Ga<sub>3</sub>Zn<sub>3</sub>Mg<sub>10</sub> [No. 189] / r²SCAN / volume: 19.6 Å³ per atom
Ta<sub>2</sub>Ti<sub>3</sub>C<sub>4</sub> [No. 164], rich: C / r²SCAN / E<sub>surf</sub> for the lowest-energy termination of the most easily formed face in the C-rich limit: 2.10 J/m^2 / electron work function for the energetically most favorable surface orientation and termination in the carbon-rich limit: 4.39 eV
Bi<sub>3</sub>InBa<sub>2</sub> [No. 62], (0 0 1) slab / r²SCAN / electron work function: 3.09 eV
K2Hg2NiBr8 [C2/m], (11-1) surface / HSE06, as a correction to r2SCAN+rVV10 (remark: edges about 0.5 eV higher on a face of like energy) / HSE06 ionization potential: 6.71 eV / electron affinity χ of the lowest-energy surface calculated with HSE06: 3.82 eV
beta-silicon carbide / r2SCANh / heat of formation: -0.32 eV per atom; vs experiment: formation enthalpy -65.3 kJ/mol (β, cubic, 298 K)
GdNi2Cd [Pmma] / r²SCAN / bulk modulus K: 92 GPa
In<sub>2</sub>CuAsTe<sub>2</sub> [No. 119], temperature: 300 / Boltzmann equation in r2SCAN / mean ratio of phonon line width to phonon frequency at room temperature (DFT-BTE, r2SCAN): 1.25 % / fraction of the phonon thermal conductivity carried by interband tunneling at room temperature (r2SCAN BTE): 0.78 %
Tl<sub>3</sub>Y<sub>10</sub>Sb<sub>3</sub> [No. 189] / r2SCAN+rVV10 / density: 6.88 g/cc / ΔE vs. competing phases: -23 meV/atom / cohesive energy: 4.51 eV per atom / electronic DOS g(E<sub>F</sub>): 0.38 per eV per atom